HSE06@PBE predicts that RbSO2F (space group P21/m) (-1% biaxial strain in the (001) plane) has a theoretical lowest direct bandgap of 5.719 eV.
DFT-PBEsol predicts that monoclinic La2Y2N3F3 (space group #6) has a theoretical lowest direct bandgap of 2.099 eV.
DFT (r2SCAN) predicts that orthorhombic ordered Hf0.5Zr0.5SiO4 (space group #38) (at p = 1.5 GPa) has a theoretical lowest direct bandgap of 3.883 eV.
WC predicts that O3-lithium cobalt dioxide (uniaxially strained by +1.5% along [0001]) has a theoretical lowest direct bandgap of 0.991 eV.
DFT-PBE gives tetragonal GeSc2Se2Te2 (space group #119) ((001) in-plane biaxial strain of -1.2%) a theoretical lowest direct bandgap of 0.467 eV.
GLLB-SC predicts that 2H-copper aluminum dioxide (space group #194) has a theoretical lowest direct bandgap of 4.276 eV.
HSE06@PBE gives fluorite magnesium difluoride a theoretical lowest direct bandgap of 8.977 eV. As measured, MgF2 (P42/mnm) has an optical gap of 11.8 eV (single crystal, approximate one-photon absorption edge).
DFT-PBEsol predicts that trigonal ordered Hg0.5Zn0.5S (space group #156) (uniaxially strained by +1.5% along [11-20]) has a theoretical lowest direct bandgap of 0.361 eV.